DFT results

Cu on Si's site with added H near the interface of SiO2 on Si(001), 3.6 Å into the Si from interface 1 by TASK (remark: one site in one model; not checked against measurements) → defect level (0/-1) above EV of silicon 0.52 eV